First-principles data

| formula | system | functional | remark | energy change on moving the solute from an interstitial site in bulk Cu to the segregation site [eV] |
|---|---|---|---|---|
| B solute at the Σ3 (112)[1-10] STGB in fcc Cu | Cu-site substitution, d = 3.0 Å from the GB plane, GB area per solute 0.63 nm² | DFT-r2SCAN | this method missed its lab check | -0.54 |